DFT results

amorphous indium zinc oxide with an atomic In:Zn ratio of 1:2, Zn atom (bonded to 4 O; 2.42 Å from the defect) at interstitial H (charge -1; as a hydroxyl; nearest metals Zn at 2.4 Å, Zn at 2.4 Å, Zn at 2.4 Å, Zn at 2.4 Å and In at 2.5 Å)
functional: LAK on r2SCAN geometries
remark: such values missed their lab check; a learned potential made the glass; it may ionize in a larger cell; metals trap two of the electrons, and in HSE06 such forms are almost never as stable as charge +1
quadrupole coupling C_Q of ⁶⁷Zn: 19.2 MHz

initially bare amorphous InGaZnO4, then modified (added HCl: 7.7 per nm²), recoil ejection of ZnCl from the surface, kick along the outward normal to the group ZnCl as a whole with ligands that it shared with its neighbours, which has 1 Zn-O, 2 Zn-Cl and 1 Cl-Zn bonds to the surface and whose Zn lies 0.91 Å below the highest atom, 1.16 nm² cell at 0 K, one trajectory after a recoil of 5.208 eV, the departing fragment being the kicked atoms with any ligands that hung on them, less any that have broken away
functional: r2SCAN molecular dynamics
remark: may be off, as the trajectory didn't conserve energy well; a learned potential made the glass
greatest force pulling the departing fragment back: 2.69 eV/Å
rise of the departing fragment at the greatest force: 0.71 Å

MgO (Fm3̄m), cleavage along the (111) plane
functional: r2SCAN meta-GGA
remark: this method missed its lab check; may depend on the slab's thickness; leaves out plastic flow and lattice trapping
Griffith mode-I fracture toughness (lowest over the crack front's directions): 1.33 MPa m^0.5
Griffith mode-I fracture toughness (highest over the crack front's directions): 1.34 MPa m^0.5

monoclinic ZrO2 (P21/c), interstitial Zr, net spin 1 μB at charge +3 and 0 μB at charge +2
functional: HSE06 hybrid DFT
remark: such values missed their lab check
relaxation energy (charge +3, from the geometry of charge +2): 0.79 eV
Huang Rhys factor (charge +3, from the geometry of charge +2): 19
effective phonon energy (charge +3, along the +3/+2 configuration coordinate): 33 meV
relaxation energy (charge +2, from the geometry of charge +3): 0.70 eV
Huang Rhys factor (charge +2, from the geometry of charge +3): 18
effective phonon energy (charge +2, along the +3/+2 configuration coordinate): 30 meV